c-SrTiO3:Nb (Pm-3m) with Nb_Ti on 12.5% of Ti sites, 2.1×10²¹ cm⁻³ (periodic array of neutral dopants, at the undoped r2SCAN lattice, no spin-orbit coupling) was studied in LAK on r²SCAN geometries (remark: the same calculation in HSE06 missed its lab check; forms that distort the whole host were lower), where its EF − E_VBM equals 2.888 eV, its optical m* for n-type carriers equals 0.776 m_0 and its bare plasma energy equals 1.93 eV.
Within LAK on r²SCAN geometries, cubic ZnS (F-43m) with Br on 6.25% of the S sites (1.6×10²¹ cm⁻³) (periodic array of neutral dopants, at the undoped r2SCAN lattice, no spin-orbit coupling) (remark: the same calculation in HSE06 missed its lab check; the Fermi level is uncertain; the sampled k-points may miss some valleys) is found to have an EF − E_VBM of 4.254 eV and an absorption-edge blueshift of 1.211 eV.